Simulation summary

Calculations on CsCl-type CdAu (biaxially strained by +0.5% in the (110) plane) with revPBE yield a density of states within about 0.2 eV of the Fermi level of 0.248 states/eV per atom and a mean Fermi velocity of 15.14 10⁵ m/s.

With DFT (PBE), we obtain for ScCaSi (space group P4/nmm) a density of states within about 0.2 eV of the Fermi level of 1.157 states/eV per atom.

Calculations on FePt2 (space group P-3m1) (on the lattice of FeCo2) with DFT (PBE) yield a density of states within about 0.2 eV of the Fermi level of 0.940 states/eV per atom, a mean Fermi velocity of 4.782 10⁵ m/s, a spin polarisation near the Fermi level of 2.80 % and a largest spin moment on one atom of 2.403 μB.

With Stillinger-Weber (force field), we obtain for ordered ZnS0.5Se0.5 (space group P3m1) (biaxially strained by -2.4% in the (0001) plane) a volume of 20.8 Å³/atom.

With DFT (PBEsol), we obtain for CoMnB2 (space group I-4m2) an energy of formation of -0.49 eV/atom.

With DFT (PBEsol), we obtain for ZnMnCdTe3 (space group Imm2) a largest spin moment on one atom of 4.214 μB.

With optB88-vdW, we obtain for Pt3Zn3Sb2 (space group Pmm2) (at 8 GPa) a theoretical band gap of 0.00 eV.

Calculations on orthorhombic perovskite TiBaO3 (uniaxially strained by +4.5% along [100]) with GLLB-SC yield a theoretical smallest direct gap of 4.329 eV. Experiment gives unstrained TiBaO3 (tetragonal, P4mm) a smallest direct gap of 3.05 eV (single crystal, 298 K, from k^2 extrapolation, optical absorption edge).

Calculations on a freestanding sheet of InScSb2Te6 with MS2 (remark: doubtful) yield an electron affinity of 4.67 eV.

Calculations on PdHf3 (space group P6_3/mmc) (at a pressure of 5 GPa) with PW91 yield a density of states within about 0.2 eV of the Fermi level of 1.049 states/eV per atom.

With DFT (PBE), we obtain for Al2Mg2Ca (space group Cm) a volume of 24.5 Å³/atom.

With HSE06@PBE, we obtain for w-BN (space group P6_3mc) (biaxially strained by +1.5% in the (0001) plane) a theoretical band gap of 6.72 eV. When unstrained BN (hexagonal, P63/mmc) is measured, the band gap is 6.4 eV (approximate).

Calculations on ordered CdS0.5Te0.5 (space group P6_3mc) with DFT (PBEsol) yield a theoretical band gap of 0.00 eV.

With PBE+D3(BJ)-ATM, we obtain for ordered Sc0.5In0.5N (space group P4/mmm) (remark: doubtful) a hole mass (harmonic mean over directions) of 0.529 m_e.

Calculations on Ta4CN (space group P31m) (+1% biaxial strain in the (0001) plane, other dimensions held) with DFT (PBEsol) yield a mean distance to the nearest neighbour of 2.165 Å, a shortest distance from N to its first shell of neighbours of 2.157 Å and a longest distance from N to its first shell of neighbours of 2.180 Å.

With DFT (PBE), we obtain for In3SbPAs (space group P3m1) an energy of formation of -0.16 eV/atom.